Simulation summary

La4Ge2As (space group I-42d), Si substituting for Ge, 1 in 8 / r2SCAN / substitutional energy: 0.46 eV